{"compound": "HI* + O* → OH* + I* on the Mo/Si-terminated (110) surface of tetragonal MoSi2", "method": "rev-vdW-DF2", "TS I···H distance (bond cleavage) [Å]": 1.70, "d(H–O) at the transition state for the incipient bond [Å]": 1.71, "ν‡ (magnitude of the imaginary frequency, fixed slab) [cm^-1]": 162, "Bader charge on the adsorbate in the transition state (net) [e]": -1.41, "ZPE difference between transition state and initial state [eV]": -0.01}